spinel CdCo₂O₄, element: Co / r2SCAN+U+V / mean r2SCAN linear-response U 7.71 eV / metal–ligand ⟨V⟩ (LR, r2SCAN) 1.11 eV
CuNiF₆ (space group R-3), element: Ni / r2SCAN+U+V / mean r2SCAN linear-response U 8.05 eV / metal–ligand ⟨V⟩ (LR, r2SCAN) 1.51 eV